Calculated properties

* wurtzite GaN [P63mc], Mn on Ga's site next to a vacancy of Ga, net spin 3 μB at charge -2 and 4 μB at charge -3: HISS (remark: a lower electronic state was found; such values missed their lab check) emission width at 0 K (electron capture at charge -2) 0.45 eV, emission width at 0 K (hole capture at charge -3) 0.44 eV
* an isolated pair of neutral K and In atoms, lowest electronic state found, the interaction energy over the bare nuclei's repulsion: scalar-relativistic r2SCAN (remark: not checked against measurements) screening function (2 Å apart) 0.000617, screening function (2.2 Å apart) 0.000324, screening function (2.4 Å apart) 0.000145, screening function (2.6 Å apart) 3.84e-05, screening function (2.8 Å apart) -3.84e-05, screening function (3 Å apart) -0.000108